First-principles data

harmonic transition-state theory on RPBE//rev-vdW-DF2 run on the reaction cyclo[C(C(CH)(CH2))CH(O)CHC(C)CHCH]* → cyclo[C(C(C)(CH2))CH(O)CHC(C)CHCH]* + H* on Ru(0001) finished: base-10 logarithm of the forward reaction rate constant in s⁻¹ at 200 °C = 8.1, base-10 logarithm of the forward reaction rate constant in s⁻¹ at 300 °C = 8.9, base-10 logarithm of the forward reaction rate constant in s⁻¹ at 400 °C = 9.5, log₁₀(k_−1/s⁻¹), reverse step, per site with θ = 1 for each reacting adsorbate, T = 300 °C = 7.0